Calculations on the (100) surface of LuBiO3 (Pnma) (6.1 Å film) with HISS+SOC yield an ionization energy of 6.41 eV.
Calculations on substitutional Cd on the Ga site in orthorhombic V4GaC2 (Cmcm, no. 63) (1 of 6 replaced) with r2SCAN+SOC yield a substitutional energy of 1.93 eV.
Calculations on La2YIn3Te6 (C2/m) with PET-OMat-S (machine-learned potential) (remark: without LO-TO splitting) yield a maximum zone-center phonon frequency (no LO-TO splitting) of 149 cm-1.
With hybrid DFT (HSE06), we obtain for substitutional Bi on the Sb site in monoclinic Sr2ScSbO6 (C2/m, no. 12) (1 of 4 replaced) a substitutional energy of 3.14 eV.
Calculations on substitutional Bi on the Si site (4-fold site) in orthorhombic SnSi3CGe3 (Amm2, no. 38) (1 of 12 replaced) with DFT (PBEsol) yield a lattice constant a of 3.753 Å, a lattice parameter b of 8.160 Å, a c-axis lattice parameter of 10.04 Å, a mean dopant–neighbour distance over the 2 closest atoms of 2.718 Å and a per-atom volume change ΔV/V0 of 4.535 %.
With PET-OMAD-S (machine-learned potential), we obtain for a neutral Cd-on-Pb antisite defect in monoclinic PbCdSn2Te4 (P2/m, no. 10) (32-atom supercell, elemental reference states) a defect formation energy of 0.16 eV.
Calculations on substitutional Te on the S site (next to 2 Mo and 1 V) in orthorhombic ZrMo2VS8 (Pmm2, no. 25) (1 of 16 replaced) with PET-MAD-S 1.6 (machine-learned potential) (remark: doubtful: it includes the strain energy of another functional's geometry) yield a substitutional energy of 0.77 eV.
With DFT (r2SCAN), we obtain for substitutional Ba on the K site in rhombohedral KRhSe2 (R-3m, no. 166) (x_Ba = 25%) (remark: doubtful) a per-atom volume change ΔV/V0 of 0.832 %.
Calculations on monoclinic Ga4Al6P2Sb3As5 (C2, no. 5) with MACE-MPA-0 (machine-learned potential) yield a longitudinal sound velocity vl (polycrystalline) of 5.123 km/s, a polycrystalline transverse sound velocity of 2.775 km/s and a ΘD (elastic) of 317.1 K.
Calculations on substitutional Hg on the Au site (site 3 of 4) in monoclinic Pd3Au8 (C2/m, no. 12) (1 of 24 replaced) with DFT (r2SCAN) yield a N(E) within ~0.4 eV of EF of 0.295 states/eV per atom.
With hybrid DFT (HSE06), we obtain for the (100) surface of Cu2InGaSe2Te2 (C2) (14.7 Å film) a mean nearest-neighbour distance of 2.498 Å, a slab thickness d between the centres of the outermost atoms of 15.05 Å and a minimum interatomic distance of 2.338 Å.
Calculations on the (1 0 0) surface of tetragonal CaCu2As2 (P4/nmm, no. 129) (4.1 Å thick layer) with DFT (r2SCAN) yield a N(E) within ~0.2 eV of EF of 0.465 states/eV per atom.
Calculations on substitutional Al on the Ni site in tetragonal NiAgCu2 (P4/mmm, no. 123) (1 of 8 replaced) with r2SCAN+rVV10 yield a substitutional energy of -1.34 eV.
Calculations on substitutional Ag on the Ni site (site 1 of 4) in hexagonal FeNi7 (P-6m2, no. 187) (x_Ag = 14.3%) with SCAN+rVV10 yield a N(E) within ~0.4 eV of EF of 0.856 states/eV per atom, a spin polarization near the Fermi level of -66.55 %, a net μ_spin per cell of 7.325 Bohr magnetons and a largest local spin magnetic moment μ_spin of 2.816 Bohr magnetons.
Calculations on the (110) surface of UAu2Al2 (Cmme) (4.3 Å film) with HSE03 (remark: not the ground state; doubtful: differences from other cells or methods may come from unequal k-meshes, smearings or other settings) yield a largest local spin magnetic moment μ_spin of 2.727 Bohr magnetons.
Calculations on the (100) surface of CaCoNiSi2 (I-4m2) (3.9 Å film) with DFT (r2SCAN) (remark: doubtful) yield a N(E) within ~0.2 eV of EF of 0.631 states/eV per atom.